{"compound": "elementary step NH3* → NH2* + H* on C6H6-covered Mo(321) with 1.2 preadsorbed C6H6 per nm²", "system": "simulation cell of 1.67 nm² in the surface plane", "method": "optB88-vdW//rev-vdW-DF2", "remark": "the same calculation in rev-vdW-DF2 missed its lab check on clean surfaces' barriers; any barrier to entering the layer is left out", "TS energy vs. gas-phase reactant [eV]": -0.45}
{"compound": "BH3* → BH2* + H* on Ru(0001) with 3.1 Me-amd per nm²", "system": "1.59 nm² cell, Me-amd: N,N'-dimethylacetamidinate", "method": "rev-vdW-DF2", "remark": "this method missed its lab check on clean surfaces' barriers; any barrier to entering the layer is left out", "TS energy vs. gas-phase reactant [eV]": -2.46}
{"compound": "(CH3)3CNH2* dissociation to CH3C(CH2)(CH3)NH2* and H* on Rh(111) with 1.9 preadsorbed methylcyclopentadienyl groups per nm²", "system": "simulation cell of 1.57 nm² in the surface plane", "method": "optB88-vdW//rev-vdW-DF2", "remark": "the same calculation in rev-vdW-DF2 missed its lab check on clean surfaces' barriers; any barrier to entering the layer is left out", "TS energy vs. gas-phase reactant [eV]": -0.43}
{"compound": "the reaction SiH2Cl2* → SiHCl2* + H* on Si-terminated tetragonal WSi2(112) precovered with 9.6 CO per nm²", "system": "1.24 nm² cell", "method": "rev-vdW-DF2", "remark": "this method missed its lab check on clean surfaces' barriers; the layer has a lower arrangement that the search missed; the surface itself rearranges; counts from the reactant's rearranged layer; the top may be too high, as its layer is in a higher form than the reactant's; the search may have missed a lower arrangement of the layer; may include a further rebuilding of the surface; the layer is metastable; only an estimate, as no saddle converged", "TS energy vs. gas-phase reactant [eV]": 1.27}